Computed values

Fe2Co3Pt4 [C2/m] by PBEsol → density of states within about 0.4 eV of the Fermi level 1.006 states/eV per atom, spin polarisation near the Fermi level -44.53 %, shear modulus (Hill average) 105.3 GPa, Young's modulus (Hill average) 275.6 GPa, largest spin moment on one atom 2.928 μB, Poisson's ratio (Hill average) 0.309
Cu4Bi4Hf2O8SeS3 [Amm2] by PBEsol → formation energy -1.46 eV per atom
YNi4Sn6 [I-42m] by PET-OMat-S (machine-learned potential) → shear modulus (Hill average) 32.66 GPa, Young's modulus (Hill average) 86.55 GPa, elastic constant C11 133.2 GPa, elastic constant C12 57.33 GPa, elastic constant C13 49.44 GPa, elastic constant C33 165.3 GPa
CaGa2SiN4 [I-42m], neutral N interstitial, 32-atom cell by PBEsol → net spin moment of the cell 1 μB, largest spin moment on one atom 0.286 μB
Cr2CoGe [F-43m] by MS-PBEl (remark: doubtful) → calculated band gap 0.00 eV
ScNiC2 [P4/nmm] by LDA (remark: doubtful: it includes the strain energy of another functional's geometry) → formation energy -0.37 eV per atom
Sc3Au3Zn2Sn [Amm2] by PET-MAD-S 1.6 (machine-learned potential) → formation energy -0.71 eV per atom
ScAgZrSe4 [Imma], Lu substituting for Sc, 1 in 4 by rev-vdW-DF2 (remark: doubtful: it includes the strain energy of another functional's geometry) → substitution energy -0.15 eV
ordered Hg0.25Zn0.75S0.75Se0.25(11-20) slab [R3m], d_slab = 7.8 Å by HSE06 → mean distance to the nearest neighbour 2.334 Å, distance between the film's outermost nuclei 6.711 Å, shortest distance between two atoms 2.265 Å
BaEr2NiO5(100) slab [Immm], d_slab = 3.7 Å by r2SCAN → largest spin moment on one atom 2.938 μB
WPtNi2 [I-4m2], neutral Ni-on-Pt antisite, relative to the pure elements, supercell of 36 atoms by r2SCAN → formation energy 0.66 eV
MgSn3O4 [C2/m], 2D slab, 2-layer-thick film by HSE06+D3 → ionization potential 5.03 eV
Ga5AlAs4Sb2 [P3m1], Te substituting for Sb (next to 4 Ga), 1 in 8 by HSE06 → calculated widest gap near the Fermi level 0.260 eV, calculated gap between filled and empty levels 0.000 eV
TaNb2Si2 [P4/mbm], neutral Nb vacancy, 30-atom cell, from the pure elements by HSE06 (remark: doubtful: it includes the strain energy of another functional's geometry) → formation energy 2.74 eV
CoPTe(010) slab [P21/c], d_slab = 8.7 Å by r2SCAN → calculated band gap 0.00 eV
YFBr2, neutral vacancy on the Br sublattice in a sheet, relative to the pure elements, supercell of 36 atoms by r2SCAN → formation energy 4.47 eV
Ni5InTe [P4/mmm] by r2SCAN → density of states within about 0.4 eV of the Fermi level 0.590 states/eV per atom
Ni3InSn5 [P6/mmm], neutral vacancy on the Sn sublattice (next to 6 Ni), 27 atoms/cell by r2SCAN → mean outward shift of the defect site's first shell of neighbours 0.041 Å, largest shift of a host atom 0.062 Å
InSbSeTe2, neutral vacancy on the Te sublattice (next to 3 In) in a sheet, 35 atoms/cell by r2SCAN (remark: doubtful) → electron affinity 4.52 eV
Ca6Pt5Ag, slab cut parallel to the (010) plane, ≈7-Å-thick layer, film plane {110} in the underlying cubic frame, outermost Ca exchanged for Mg by PBEsol (remark: doubtful) → density of states within about 0.2 eV of the Fermi level 0.385 states/eV per atom
RhPt [P4/nmm] by PET-MAD-S 1.6 (machine-learned potential) → formation energy -0.05 eV per atom
antiperovskite Ca3SnO [Pm-3m], S at the Sn position, 1 in every 7 substituted by PBEsol → calculated gap between filled and empty levels 0.000 eV
Rb2PdH4 [P42/mnm], (100) surface, 11.6 Å film by HSE06 → ionization potential 5.17 eV
AlB2-type yttrium diboride(10-11) slab [P6/mmm], d_slab = 15.9 Å by HSE12 → calculated band gap 0.00 eV [observed: bulk YB2 (P6/mmm): band gap = 0 eV (metallic, no gap)]
ordered W0.5Mo0.5S1.5Se0.5 [Pmc21], 2D slab, 3-layer-thick film by HISS+SOC (remark: doubtful) → ionization potential 6.28 eV
BeMg2TeSeS [Cm] by r2SCAN → energy of mixing from BeMg2Te2Se and BeMg2SeS2 in the Cm structure -14.94 meV/atom
scandium nickel borocarbide, slab cut parallel to the (100) plane, roughly 8 angstroms thick, using the ordered phase's crystallographic axes, outermost nickel atoms replaced by palladium by WC → calculated band gap 0.00 eV
Mo4Cr3 [I4/mmm] by r2SCAN+rVV10 → formation energy 0.19 eV per atom
TiNb4C4 [I4/m], O substituting for C, 1 in 16 by vdW-DF3-opt1 → density of states within about 0.4 eV of the Fermi level 0.447 states/eV per atom
Ge5Si2C9 [Pm], neutral native Ge interstitial, 32 atoms/cell by optB86b-vdW → density of states within about 0.4 eV of the Fermi level 0.130 states/eV per atom
ordered Zr0.25Ti0.75Se2 [R-3m] by r2SCAN+D3(BJ) → volume 23.5 Å³ per atom
gadolinium niobate [C2/c] by MGGAC → largest spin moment on one atom 6.789 μB